First-principles data

Q: What does PW6B95-D3(BJ)//ωB97X-D3(BJ) give for the gas-phase oxidative addition RhCp + HF → RhHCpF (remark: the same calculation in ωB97M-V missed its lab check on activation energies)?
A: The activation enthalpy at 298 K relative to the separated reactants on the singlet surface is 26.2 kJ mol⁻¹.